Calculated properties

When the reaction (O)2Sn(NMe2)2* + H2O → (O)2Sn(NMe2)(OH)* + HNMe2 (co-reactant's ligand exchange; following O-H* + Sn(NMe2)4 → O-Sn(NMe2)3* + HNMe2 and then O-H* + O-Sn(NMe2)3* → (O)2Sn(NMe2)2* + HNMe2; the grafted Sn is bonded to two O of the surface) on amorphous SiO2 with a surface OH density of 4.1 nm⁻² (1.45 nm² cell) is calculated with r2SCAN+rVV10 (remark: one patch of a glass that a learned potential made), the TS bond length of the new Sn-O bond is 2.33 Å, the TS bond length of the new H-O bond is 1.73 Å, the TS bond length of the new H-N bond is 1.40 Å, the transition-state O-H bond length, shorter of the two bonds broken is 0.99 Å, the interatomic O-H distance at the TS for the longer of two bonds that break is 1.11 Å and the TS bond length of the scissile Sn-N bond is 2.11 Å.